First-principles data

## Zr10VBi5 in I422
DFT (r2SCAN) results
volume scaling exponent of the magnetic moment: 2.26
bulk modulus (K): 104 GPa

## Cr1 Pd1 Te4 in P2/m, No. 10
r2SCAN+rVV10 results
volume scaling exponent of the magnetic moment: 0.36
bulk modulus (K): 43.2 GPa

## Ge2 Sr3 in P4/mbm, No. 127
DFT (r2SCAN) results
volume scaling exponent of the magnetic moment: 2.60
bulk modulus (K): 32.4 GPa

## Ti2VCo in P4/mmm
DFT (r2SCAN) results
volume scaling exponent of the magnetic moment: 2.23
bulk modulus (K): 126 GPa

## Ba1 Ca5 in P-62m, No. 189
DFT (r2SCAN) results
volume scaling exponent of the magnetic moment: -0.42
bulk modulus (K): 14.9 GPa

## Ni3 Pd1 Ti4 in R-3m, No. 166
DFT (r2SCAN) results
volume scaling exponent of the magnetic moment: 1.65
bulk modulus (K): 165 GPa

## Ir3 Ni1 in R-3m, No. 166
DFT (r2SCAN) results
volume scaling exponent of the magnetic moment: 3.91
bulk modulus (K): 325 GPa

## Mn2 Rh3 Si1 in Cmmm, No. 65
DFT (r2SCAN) results
volume scaling exponent of the magnetic moment: 0.32
bulk modulus (K): 197 GPa